Simulation summary

## amorphous HfO2 and amorphous SiO2 between TiN(001) electrodes with 1.7 more O per nm², added N atom (bonded to 1 Ti at 1.88 Å and 2 Hf at 2.10 to 2.12 Å; 2.1 Å into the amorphous HfO2 from the electrode's outer plane) at interstitial N (2.1 Å into the amorphous HfO2 from the electrode's outer plane) in a stack
PBEsol ΔSCF on r2SCAN geometries results
remark: atoms' shifts narrowly missed their lab check; one small model of the interface; includes a wider rearrangement of the stack
BE(N 1s) from the Fermi level after calibration against a single measured line: 396.17 eV
N 1s XPS chemical shift from the mean line of the electrode interior in the defect-free stack: -1.23 eV
nitrogen 1s chemical shift excluding final-state screening, referred to the average photoemission line inside the electrode when the defect is not present: -1.45 eV
N 1s CLS, final-state part (ref. electrode interior mean, no defect): 0.22 eV

## NH<sub>2</sub>/H-terminated Si(100)-(2×1) (one of each per dimer, all NH<sub>2</sub> on the same side of the dimer row), surface N atom (bonded to H and Si, and to Hf of the adsorbate; level with the adsorbate-free surface's top heavy atom) beside the adsorbed product of the step N-H* + Hf(NEtMe)4 → N-Hf(NEtMe)3* + HNEtMe, adsorbed at an areal density of 0.85/nm²
r2SCAN ΔSCF on r2SCAN+rVV10 geometries results
remark: its lab check passed, but had no case like this; the product may have lower forms
N 1s binding energy (referenced to the vacuum level of the adsorbate-free surface, calibrated to one measured line): 400.86 eV

## p(2×1)-O/Mo(110) (0.5 ML, threefold hollow), N atom (bonded to 2 C and Hf; one of 2 alike) of intact adsorbed Hf(NMe2)4, adsorbed at an areal density of 0.89/nm²
RPBE ΔSCF on r2SCAN+rVV10 geometries results
remark: its lab check passed, but had no case like this; partly dissociated, with a bond stretched by over 18%; at best metastable, as a reacted form is lower; the hole is probably overscreened in this small cell
N 1s core-electron binding energy (CEBE) from E<sub>F</sub> on a scale anchored to one measured line: 398.00 eV

## bare Ru(0001) surface, N atom (in C6H18N3Si; bonded to 2 C and Si, and to Ru of the surface; one of 2 alike) of reacted SiH(NMe2)3 (split into C6H18N3Si (on Ru) and H (on Ru)), adsorbed at an areal density of 0.99/nm²
RPBE ΔSCF on r2SCAN+rVV10 geometries results
remark: its lab check passed, but had no case like this; other products may be lower
N 1s core-electron binding energy (CEBE) from E<sub>F</sub> on a scale anchored to one measured line: 399.07 eV

## bare Cu(111) surface, N atom (in C4H13AlN; bonded to 3 C and Al) of reacted AlH3(NEtMe2) (split into C4H13AlN (on Cu) and H (on Cu)), adsorbed at an areal density of 1.14/nm²
RPBE ΔSCF on r2SCAN+rVV10 geometries results
remark: its lab check passed, but had no case like this; other products may be lower; the hole is probably overscreened in this small cell
N 1s core-electron binding energy (CEBE) from E<sub>F</sub> on a scale anchored to one measured line: 401.25 eV

## bare AlN(10-10), surface N atom (bonded to 4 Al; 0.8 Å below the surface's top heavy atom; one of 6 alike)
HSE06 ΔSCF on r2SCAN+rVV10 geometries results
remark: its lab check passed, but had no case like this
binding energy E<sub>b</sub> of the nitrogen 1s level with respect to the vacuum level on a scale anchored to one measured peak: 401.72 eV
N 1s core-level shift with respect to the substrate line: 0.60 eV

## bare Ir(111) surface, N atom (in C2H6NSi; bonded to 2 C and Si) of reacted SiH3(NMe2) (split into C2H6NSi (on Ir) and 3 × H (on Ir)), adsorbed at an areal density of 0.98/nm²
r2SCAN ΔSCF on r2SCAN+rVV10 geometries results
remark: its lab check passed, but had no case like this; other products may be lower
N 1s core-electron binding energy (CEBE) from E<sub>F</sub> on a scale anchored to one measured line: 398.59 eV

## amorphous SiO<sub>2</sub> with 4.1 OH groups/nm², N atom (in a molecule with no bond to the surface; bonded to 2 C; accepting an H bond from O) of intact adsorbed pyridine, adsorbed at an areal density of 0.69/nm²
HSE06 ΔSCF on r2SCAN+rVV10 geometries results
remark: its lab check passed, but had no case like this; one small patch, and a learned potential made the glass; the surface is metastable, as it has a lower form
N 1s binding energy (referenced to the vacuum level of the adsorbate-free surface, calibrated to one measured line): 405.02 eV